1. LaO<sub>2</sub>Rb (space group P6<sub>3</sub>/mmc, hexagonal), in the unit cell of KLaO<sub>2</sub>: r2SCAN+D4 (remark: without LO-TO splitting) highest zone-center phonon 455 cm-1
2. MoNTi (space group P4/nmm, tetragonal): hybrid DFT (HSE06) (remark: without LO-TO splitting) highest zone-center phonon 635 cm-1
3. monoclinic In4AlGaN6 (space group Pm, #6), +1% uniaxial strain along [100]: DFT (PBEsol) (remark: without LO-TO splitting) highest zone-center phonon 665 cm-1
4. AuCsF<sub>4</sub>Rb<sub>2</sub> (space group Imm2, orthorhombic): PBE0 (remark: without LO-TO splitting) highest zone-center phonon 324 cm-1
5. BaO<sub>8</sub>TiV<sub>2</sub> (space group P-3m1, trigonal): DFT (PBEsol) (remark: without LO-TO splitting) highest zone-center phonon 972 cm-1
6. HgMg<sub>4</sub>Te<sub>6</sub>Zn (space group P3m1, trigonal): DFT (PBEsol) (remark: without LO-TO splitting) highest zone-center phonon 276 cm-1
7. HfOSn (space group P3m1, trigonal): MACE-MPA-0 (machine-learned potential) (remark: doubtful: it relaxed to a cell whose proportions differ from the given one's by over 8%; without LO-TO splitting) highest zone-center phonon 311 cm-1
8. half-Heusler MgPtSn: DFT (PBEsol) (remark: without LO-TO splitting) highest zone-center phonon 242 cm-1
9. Al<sub>3</sub>Fe<sub>6</sub>Si<sub>2</sub>V (space group Cmmm, orthorhombic), +1.6% [001] uniaxial strain, lateral dimensions fixed: PET-OMat-S (machine-learned potential) (remark: without LO-TO splitting) highest zone-center phonon 373 cm-1
10. Al<sub>2</sub>In<sub>3</sub>P<sub>3</sub>Sb<sub>2</sub> (space group R3m, rhombohedral), +1.5% shear, axes [11-20] and [0001]: DFT (r2SCAN) (remark: without LO-TO splitting) highest zone-center phonon 428 cm-1
11. AuCaPtSr (space group F-43m, cubic): PET-MAD-S 1.6 (machine-learned potential) (remark: without LO-TO splitting) highest zone-center phonon 179 cm-1
12. CaInMg (space group P4/nmm, tetragonal), at 1 gigapascals: hybrid DFT (HSE06) (remark: without LO-TO splitting) highest zone-center phonon 238 cm-1
13. MgO<sub>4</sub>Se (space group I-4, tetragonal): DFT (PBEsol) (remark: without LO-TO splitting) highest zone-center phonon 886 cm-1
14. Ga<sub>3</sub>S<sub>3</sub>SeTe<sub>2</sub>Tl<sub>3</sub> (space group P31m, trigonal): r2SCAN+D3(BJ) (remark: without LO-TO splitting) highest zone-center phonon 265 cm-1
15. Ca<sub>2</sub>NSbSr (space group P4/mmm, tetragonal): PET-OMAD-S+D3(BJ) (machine-learned potential) (remark: without LO-TO splitting) highest zone-center phonon 339 cm-1
16. Cl<sub>6</sub>NaRh (space group R-3, rhombohedral): WC (remark: without LO-TO splitting) highest zone-center phonon 337 cm-1
17. ε-Ti2N (space group P42/mnm): DFT (PBEsol) (remark: without LO-TO splitting) highest zone-center phonon 657 cm-1
18. Ni<sub>6</sub>TiZr (space group Cmmm, orthorhombic): SevenNet-0 (machine-learned potential) (remark: without LO-TO splitting) highest zone-center phonon 257 cm-1
19. PdAu2In (space group P4/mmm): PET-OMat-S (machine-learned potential) (remark: without LO-TO splitting) highest zone-center phonon 147 cm-1
20. Po<sub>2</sub>SSeZn<sub>4</sub> (space group I-4, tetragonal), +3% [110] uniaxial strain, lateral dimensions fixed: DFT (r2SCAN) (remark: without LO-TO splitting) highest zone-center phonon 265 cm-1
21. Pt<sub>2</sub>S<sub>6</sub>SeTeV<sub>2</sub> (space group Cm, monoclinic): r2SCAN+D3(BJ) (remark: without LO-TO splitting) highest zone-center phonon 444 cm-1
22. Mg2CdHg4S7 (space group R3m), +1.5% biaxial strain in the (0001) plane: PET-MAD-S 1.6+D3(BJ) (machine-learned potential) (remark: without LO-TO splitting) highest zone-center phonon 370 cm-1
23. CrIr3 (space group Pm-3m): DFT (r2SCAN) (remark: without LO-TO splitting) highest zone-center phonon 199 cm-1
24. CsCaI3 (space group Cmcm), on the lattice of CsPbI3: hybrid DFT (HSE06) (remark: without LO-TO splitting) highest zone-center phonon 167 cm-1